Calculated properties

La₂Pt₂SiAs [Imm2] by r2SCAN => bulk modulus 111 GPa
CsLa4AlTiTa4O20 [P-1] by r2SCAN => bulk modulus 53 GPa
Ga₇Te₈Cl₅ [P1] by r2SCAN+rVV10 => bulk modulus 15 GPa
Ca4NiSn8P8 [R-3m] by r2SCAN => bulk modulus 57 GPa
NbMoNi3Si [R3m] by r2SCAN => bulk modulus 241 GPa
cubic perovskite strontium chromite [Pm-3m] by r2SCAN => bulk modulus 194 GPa; vs measured: bulk modulus 178 GPa (perovskite, 298 K, high-pressure x-ray diffraction)
Zr₂O₃Te [P2₁/c] by r2SCAN+rVV10 => bulk modulus 66 GPa
Fe₂Ga [I4/mmm] by r2SCAN => bulk modulus 158 GPa
YTh₅ [P-3m1] by r2SCAN => bulk modulus 52 GPa
NbMoBC [Cmcm] by r2SCAN => bulk modulus 311 GPa
Ca6IrGa2 [P-62m] by r2SCAN => bulk modulus 38 GPa
ScTiNb₂C₃N [R3m] by r2SCAN => bulk modulus 271 GPa
TaNi₅Be₂ [P4/mmm] by r2SCAN => bulk modulus 219 GPa
Nb₁₂WC₁₃ [R-3] by r2SCAN => bulk modulus 316 GPa
LiMgHf₃N₄ [R3m] by r2SCAN => bulk modulus 203 GPa
LuAsO₃ [Pnma] by r2SCAN => bulk modulus 124 GPa
Sc₄TaC₄ [C2/m] by r2SCAN => bulk modulus 157 GPa
GeSbI [R-3m] by r2SCAN+D4 => bulk modulus 23 GPa
MgNiAs [Pnma] by r2SCAN+rVV10 => bulk modulus 113 GPa
chalcopyrite copper thiogallate by r2SCAN => bulk modulus 86 GPa; vs measured: bulk modulus 96 GPa (chalcopyrite)
Hf₄TlGaPbN₂ [P3m1] by r2SCAN => bulk modulus 134 GPa
Mg₂AlO₂(BO₃) [Pbam] by r2SCAN => bulk modulus 182 GPa
double perovskite Ba₂YReO₆ by r2SCAN => bulk modulus 154 GPa
Ca₅Pt₂ [R-3m] by r2SCAN => bulk modulus 23 GPa
Cd₁₀Ga₃O₁₆ [R-3m] by r2SCAN => bulk modulus 142 GPa
LiNi₆In₁₃ [I-4m2] by r2SCAN => bulk modulus 83 GPa
K₃Li₄Ba₄Zn₄InF₂₄ [P-43m] by r2SCAN => bulk modulus 71 GPa
Mg₃Ti₂O₇ [Cmc2₁] by r2SCAN => bulk modulus 170 GPa
Th₂O₂S [P-3m1] by r2SCAN => bulk modulus 150 GPa
PdTi₁₁O₂₄ [C222] by r2SCAN+U => bulk modulus 191 GPa
W₃Tc₇CoSi₅ [R3m] by r2SCAN => bulk modulus 281 GPa
LiLuMg₆ [P-43m] by r2SCAN => bulk modulus 36 GPa